Mn2O13Sb2Sn4 (Imm2) / r²SCAN / magnetic moment 0.3 Bohr magnetons per atom
BaMn2P2 (I4/mmm) / PBEsol / magnetic moment 0.5 Bohr magnetons per atom
CuF2 (cupric fluoride), ultrathin sheet / PBEsol / magnetic moment 0.0 Bohr magnetons per atom
NaNiO3Sr (Cmce) / r²SCAN / magnetic moment 0.0 Bohr magnetons per atom
Cr2CsO6 (Fd-3m), same cell size and shape as CsMo2O6 / PBE / magnetic moment 0.1 Bohr magnetons per atom
Sr3MnGaO6 (C2/c) / PBE+U / magnetic moment 0.0 Bohr magnetons per atom
LaScFe4 (F-43m), +3% uniaxial strain along [001] / PBEsol / magnetic moment 1.1 Bohr magnetons per atom
MgCoO2 (R-3m), at 8 GPa / HSE06 / magnetic moment 0.8 Bohr magnetons per atom
Bi4F6Fe3O6 (I-43m) / PBE+U / magnetic moment 0.2 Bohr magnetons per atom
AuCoNa4O5 (Cmcm) / r²SCAN / magnetic moment 0.0 Bohr magnetons per atom
ordered Cd0.5Zn0.5MnTe2 (R3m), ε_[11-20] = -0.8%, uniaxial / PBE / magnetic moment 1.2 Bohr magnetons per atom
As2Gd3Pd2Si (Cmcm) / PBE+U / magnetic moment 2.7 Bohr magnetons per atom